Computed values

Within r2SCAN+SOC, C12H17KO (P2_1, No. 4) is found to have a r2SCAN band gap with spin-orbit coupling of 3.18 eV.